We ran HSE06 on SnPd7 [Fm-3m] and found that its calculated bandgap energy is 0.00 eV.